GaP [F-43m], As on Ga's site at the Ga core of the 90° Shockley partial, Burgers vector 1/6⟨112⟩, line along ⟨110⟩, glide plane (111), core structure: glide set, with the double-period reconstruction, one defect per 15.4 Å of line
functional: r2SCAN
distance from As to its nearest atom (in the bulk, charge +1): 2.44 Å
Löwdin charge of As (in the bulk, charge +1): 0.32 e
Hirshfeld moment of As (in the bulk, charge +1): 0.10 μB